Calculated properties

Crystal  Space group  System  Functional  Remark  Result
the reaction SiH4* + F* → SiH3* + HF* on Si-terminated IrSi(011) (axes b < a < c)  -  -  rev-vdW-DF2  not checked against measurements  reaction energy (each species adsorbed separately) 0.11 eV
silicon carbide  P63mc  phosphorus occupying the carbon site at a single Shockley fault with (3,1) stacking on the (0001) plane, polytype: 4H, Zhdanov order: toward the Si face, charge: +1, reference: same defect at the bulk cubic site on the polar fault's lower-energy side  r2SCAN (VASP)  not checked against measurements; uncertain by about 0.005 eV from the potential step across the fault  site energy (0.9 Å from the fault's middle towards the cation face, in cubic stacking) 0.097 eV; site energy (1.6 Å from the fault's middle towards the anion face, in cubic stacking) 0.011 eV; site energy (3.5 Å from the fault's middle towards the cation face, in hexagonal stacking) 0.081 eV; site energy (4.1 Å from the fault's middle towards the anion face, in hexagonal stacking) 0.019 eV; site energy (14.2 Å from the fault's middle towards the anion face, in hexagonal stacking) 0.014 eV
a-InGaZnO4  -  In atom (bonded to 5 O at 2.02 to 2.29 Å), no defects, quench #2  DFT-r2SCAN  such values missed their lab check, which had only other elements; a learned potential made the glass  quadrupole coupling C_Q of ¹¹⁵In 175 MHz; field-gradient asymmetry η 0.74
amorphous Si3N4 with 4.3 NH2 and 4.3 NH per 100 Å² of surface  -  bis(ethylcyclopentadienyl)ruthenium adsorbed on a full inhibitor layer of benzotriazole (bound by benzotriazole + NH2* → C6H4N3* + NH3; 3.4 per nm²), 1.16 nm² supercell  optB88-vdW//r2SCAN+rVV10  not checked against measurements; one patch of a glass that a learned potential made; the slab has a lower form  molecular adsorption energy (negative if bound) -0.93 eV